- adsorbed CHCHCHCCH on Si-terminated NiSi₂(111): r2SCAN+rVV10//rev-vdW-DF2 (remark: the same calculation in rev-vdW-DF2 missed its lab check) formation energy referenced to gas-phase CH₄ and H₂ 6.95 eV
- hydrogenated amorphous silicon, with 10% H (modelled as H12Si108), reaction Si-Si + HF → Si-F + H-Si of one molecule with one Si-Si bond, at one 2.43 Å bond picked for a low product, with the attacked Si bonded to 4 Si, and the leaving Si to 4 Si at angles of 62°, 91° and 119° to the bond: transition-state theory on r2SCAN+rVV10 (remark: not checked against measurements; a learned potential made the glass; other bonds change too; some cells of the glass have a lower form; may be several orders of magnitude too high; the highest of 2 saddles; no tunnelling or back reaction) log10 of the reaction rate per bond in s⁻¹ at 25 °C, in equilibrium with the gas at 1 bar 3.7
- [Zn(CH₂N₅)(OH)(H₂O)₂] in water, tetrahedral, singlet, ligand bound by 1 ring N; ligand, in any protonation state: 5-aminotetrazolate: B3LYP-D4/C-PCM with 12 explicit outer waters Zn–N(ligand ring) bond length (mean) 2.000 Å, mean Zn–OH bond distance 1.911 Å, d_avg(Zn–OH₂) 2.049 Å, number of solute–outer water hydrogen bonds with the solute as donor 4, number of H-bonds accepted from outer-shell waters 5
- c-C(CH₂CH₂)CHCHCHCHCH/Ru(101̄5): r2SCAN+rVV10//rev-vdW-DF2 (remark: the same calculation in rev-vdW-DF2 missed its lab check) formation energy referenced to gas-phase CH₄ and H₂ 5.77 eV
- otherwise clean Ge(001)-2×1 with its in-plane lattice constant strained by −3.0%, reaction H* + H* → H2(g) (recombinative desorption) at neighbouring atoms of two dimers in one row (Ge-H and Ge-H), surface cell area 2.41 nm²: HSE06-D3(BJ)//r2SCAN+rVV10 (remark: not checked against measurements; a state with two lone dangling bonds may have a lower, spin-polarized form; includes a rearrangement after desorption) energy required to desorb the gaseous product -0.23 eV
- protolysis reaction TiF₄(g) + (CH₃)₃CNH₂(g) → Ti((CH₃)₃CNH)F₃(g) + HF(g): ωB97X-D3(BJ) S(products) − S(reactants) at 298 K and 1 bar -11.6 J/(mol K), ΣZPE(products) − ΣZPE(reactants) -9.6 kJ/mol
- RhCl(PF₃)₂* decomposition to RhCl(PF₃)* + PF₃* on an Si-terminated MnP-type RhSi(011) slab with axes labelled so that b < a < c: optB88-vdW//rev-vdW-DF2 (remark: the same calculation in rev-vdW-DF2 missed its lab check; it probably has a faster way to split) ETS − EIS, with the adsorbed reactant as initial state 0.77 eV, ETS − E(gas-phase reactant) -3.11 eV
- the transition state of the gas-phase protolysis Ir(EtCp)(chd) + N2H4 → Ir(NH2NH)(chd) + EtCpH, singlet path; EtCpH: 1-ethylcyclopentadiene, chd: 1,3-cyclohexadiene: ωB97X-D3(BJ) absolute frequency of the imaginary mode 1213 1/cm, Σq_Hirshfeld (atoms of reactant 1) -0.01 e
- wurtzite AlN, magnesium substituting for aluminum, under the most favourable growth conditions for the dopant, Δμ_Mg = -0.85 eV and Δμ_Al = -2.23 eV relative to the elemental phases: r2SCAN with HSE06 band edges + a polaron self-interaction correction (remark: not checked against measurements) E_f(q = 0, EF = E_VBM) 2.16 eV
- aqueous cleavage of the Ge-S bond of Ge(OH)3-SGeH3 (a cluster model of sulfur-passivated germanium) by HF with H3O⁺, microsolvated by 3 additional H2O, c(preassociated etchant) = 1 mol/L, associative path: ωB97M-V/SMD//B3LYP-D4 (remark: this method missed its lab check) maximum Gibbs energy rise from the reactants or any minimum to a later transition state at 25 °C 69.3 kJ/mol, log10 of the Eyring rate constant per bond (s⁻¹) at 25 °C and 1 M preassociated etchant 0.7
- short-circuited W(110)/Hf₀.₅Zr₀.₅O₂(001)/W(110) capacitor with a polar Pca2_1 film, 8 cation planes thick, ordered alloy, bcc W strained to fit the film, abrupt single-domain model, polarization counted from cubic fluorite, with 1/2 O added and 1/2 H added for each outermost cation at its top interface, polarized toward the top interface: LDA on r2SCAN+rVV10 geometries (remark: not checked against measurements) ΔΦBn (top interface, vs. stoichiometric interface) -0.21 eV
- gas-phase dissociation Mo(MeCp)(NO)⁺ → Mo(MeCp) + NO⁺: ωB97M-V//ωB97X-D3(BJ) (remark: not checked against measurements; spin-contaminated) ΔE of dissociation at 0 K 6.31 eV